formula & symmetry & system & theory & remark & result \\
\hline
A15 V3Ir & Pm-3n & +3% shear strain between [110] and [001] & PET-MAD-S 1.6 (machine-learned potential) & - & energy relative to the unstrained structure 4.447 meV atom⁻¹; tangential stress 3.549 GPa \\
rhombohedral Ag2CuAl4 & R3m & -3% biaxial strain in (0001), no Poisson relaxation & EAM (force field) & doubtful: it relaxed to a cell whose proportions differ from the given one's by over 8% & energy relative to the unstrained structure 25.70 meV atom⁻¹; average of the two in-plane principal stresses (tension taken as positive) -9.029 GPa \\